Calculated properties

Q: What does r²SCAN give for W₃Nb in No. 65?
A: The density of states within about 0.2 eV of the Fermi level is 0.370 states/eV per atom and the mean Fermi velocity is 7.613 10⁵ m/s.

Q: What does PET-OMat-S (machine-learned potential) give for NbW2Mo in Pmmm?
A: The bulk modulus is 254 GPa.

Task: estimate the rev-vdW-DF2 result for SnWS₄ in No. 10 (pressurized to 4 GPa).
Answer: lattice constant a 5.264 Å, lattice constant b 3.395 Å, lattice constant c 6.505 Å, density 6.163 g/cm³, mean distance to the nearest neighbour 2.431 Å and mean distance from the S site to its 3 nearest neighbours 2.515 Å

Q: What does r²SCAN give for NaBiH6 in R-3 (-0.75% biaxial strain in the (0001) plane) (remark: doubtful)?
A: The density of states within about 0.2 eV of the Fermi level is 0.031 states/eV per atom.

Q: What does PBEsol give for WTiO4 in Pnc2 (-1.6% uniaxial strain along [100])?
A: The volume is 10.6 Å³/atom.

Q: What does r²SCAN give for Ba2AgAuBi2 in P-6m2 (remark: without LO-TO splitting)?
A: The highest zone-center phonon is 125 cm-1.

Q: What does HSEsol give for Si₆Ge₅C in No. 8 (shear strain of +5.4% between the [001] and [010] directions)?
A: The theoretical smallest direct gap is 0.912 eV.

Q: What does PBEsol give for TaNbO4 in P21/c?
A: The volume is 11.7 Å³/atom.